DFT results

an isolated pair of neutral Cr and Sn atoms (lowest electronic state found, head-on collision, by centre-of-mass energy) was studied in scalar-relativistic PBE0 (remark: not checked against measurements), where its distance of closest approach r_0 at E = 1 eV equals 2.040 angstrom, its distance of closest approach r_0 at E = 3 eV equals 1.889 angstrom, its distance of closest approach r_0 at E = 10 eV equals 1.654 angstrom, its distance of closest approach r_0 at E = 30 eV equals 1.405 angstrom, its distance of closest approach r_0 at E = 100 eV equals 1.116 angstrom and its distance of closest approach r_0 at E = 300 eV equals 0.847 angstrom.
Within r2SCAN+rVV10//rev-vdW-DF2, NH2NH adsorbed on Rh(111) precovered with 11.9 F per nm² (1.01 nm² cell) (remark: the same calculation in rev-vdW-DF2 missed its lab check on clean surfaces; the slab's lower magnetic state isn't used) is found to have a ΔE_f [NH3(g)/H2(g) reference] of -0.27 eV and an adsorption energy penalty vs. the clean surface (positive = weaker binding) of -0.70 eV.
Within HSE06 + one-dimensional multiphonon theory, interstitial F in monoclinic HfO2 (P21/c) (net spin 1 μB at charge 0 and 0 μB at charge -1, in a metastable form at charge -1) (remark: depends on where the coupling is taken; such values missed their lab check badly, and real capture can be far faster) is found to have an electron capture cross-section σ_n at 300 K via direct multiphonon emission, defect charge q = 0 before capture of 1e-23 cm², an electron capture cross-section σ_n at 450 K via direct multiphonon emission, defect charge q = 0 before capture of 2.3e-22 cm², a C_n (300 K, direct multiphonon capture, defect charge q = 0 before capture) of 9.5e-17 cm³/s and an apparent activation energy for thermally activated electron capture, from σ_n(T) near 300 K, capture at charge 0 of 0.20 eV.
The reaction Mo(NtBu)2(NMe2)2 → Mo(NtBu)2(NMe2)* + NMe2* (Mo(NtBu)2(NMe2)2 = bis(tert-butylimido)bis(dimethylamido)molybdenum) at a full inhibitor layer of acetic acid (bound by AcOH → C2H3O2* + ½ H2; 5.6 per nm²) on bare (100) face of TiN (supercell area 1.78 nm², p_gas = 10 Pa) was studied in transition-state theory on r2SCAN+rVV10 (remark: not checked against measurements; a higher saddle may lie on the way; a surface atom is drawn up, over an unknown barrier; from a constrained structure, not a true saddle; its electronic state is in doubt; the inhibitors move aside, over an unknown barrier; the product can fall back, so it assumes a further step that takes 1 s; with estimated vibrations), where its log10 of the site-normalized net reaction rate in s⁻¹ at 150 °C, with competing channels neglected equals -51.6, its log10 of the site-normalized net reaction rate in s⁻¹ at 250 °C, with competing channels neglected equals -45.4 and its log10 of the site-normalized net reaction rate in s⁻¹ at 350 °C, with competing channels neglected equals -41.2.
gaseous NiCl2(OMe2) (name: dichloro(dimethyl ether)nickel) was studied in B2GP-PLYP-D3(BJ)//ωB97X-D3(BJ) (remark: not checked against measurements), where its vertical electron affinity (VEA) equals 2.38 eV, its adiabatic electron affinity EA_ad (anion fragments into a weakly bound complex) equals 2.67 eV and its VDE of the anion (dissociated into weakly bound fragments) equals 3.71 eV.
Within r2SCAN, a Ga atom (bonded to 4 O; 3.51 Å from the defect) at an O vacancy (charge 0; the missing O was bonded to 1 In, 1 Ga and 1 Zn; nearest metals Ga at 1.6 Å, Zn at 1.8 Å, In at 2.0 Å, Zn at 3.4 Å and Ga at 3.5 Å) in amorphous indium gallium zinc oxide with an atomic ratio of In:Ga:Zn = 1:2:1 (remark: not checked against measurements; a learned potential made the glass; with the core hole its sign may differ) is found to have a Ga 1s binding energy shift in the initial-state approximation, relative to the Ga mean in the pristine film of 0.16 eV and a defect-induced initial-state shift in the Ga 1s binding energy of the same atom of 0.06 eV.
Within rev-vdW-DF2, C5H5 adsorbed on Mo(321) (surface cell area 1.11 nm²) (remark: not checked against measurements) is found to have an adlayer formation energy per adsorbate at 0.9/nm², with gaseous CH4 and H2 as reference states of 3.10 eV, an adlayer formation energy per adsorbate at 1.8/nm², with gaseous CH4 and H2 as reference states of 3.18 eV, an adlayer formation energy per adsorbate at 2.7/nm², with gaseous CH4 and H2 as reference states of 3.37 eV and an adlayer formation energy per adsorbate at 3.6/nm², with gaseous CH4 and H2 as reference states of 3.84 eV.
a free pair of neutral silicon and scandium atoms (lowest state found, referenced to the free atoms) was studied in scalar-relativistic PBE0 (remark: not checked against measurements), where its pair interaction energy at an interatomic distance of 1.6 Å equals 4.398 eV, its pair interaction energy at an interatomic distance of 1.8 Å equals 0.677 eV, its pair interaction energy at an interatomic distance of 2 Å equals -0.977 eV and its pair interaction energy at an interatomic distance of 2.2 Å equals -1.708 eV.